DFT results

Task: estimate the r2SCAN result for KNaBa2B12Se2 [C2221].
Answer: volume 15.0 Å³ per atom